Calculated properties

Calculations on the gas-phase dissociative electron attachment e⁻ + SeCl(NHtBu) → Se(NHtBu) + Cl⁻ with PBE0-D3(BJ)//ωB97X-D3(BJ) (remark: not checked against measurements) yield a thermochemical reaction threshold ΔE(0 K) of -0.93 eV. Calculations on the N–H complex (N_O–H_i) in bixbyite yttrium oxide (charge -1, spin 1/2, about C1 symmetry, nucleus: Y with 6 O at 2.24 to 2.39 Å, 3.75 Å from the atom with the most spin) with PBEsol on HSE06 geometries (remark: hardly checked against measurements for such a metal; this charge is never the stable one; the orbital term is left out, and may be large; the isotropic part lacks core polarization) yield a ⁸⁹Y Fermi contact coupling a_iso of -28.3 MHz and an anisotropic ⁸⁹Y hyperfine parameter b (A∥ = a + 2b) of -2.63 MHz. Calculations on a C atom (bonded to 2 H, N and C; one of 2 alike) of intact adsorbed HNEt2 on Ir(111), with a quarter layer of O in fcc hollows (2×2) (coverage 0.98 per nm²) with r2SCAN on r2SCAN+rVV10 geometries yield a Q_Bader of C (ground state) of 0.30 e, a Q_Bader of C (final state, incl. core-hole charge) of -0.78 e and a number of electrons gained by the adsorbate on core-hole formation from Bader analysis, which overestimates the charge transfer of 0.35. With DFT-r2SCAN, we obtain for Ga on Ge's site next to P on Ge's site in diamond-cubic Ge [Fd-3m] (at the measured lattice, charge 0, atom: P with 3 Ge at 2.40 Å and 1 Ga at 2.41 Å, part of the defect) a QTAIM atomic charge of P in the ground state of -0.65 e.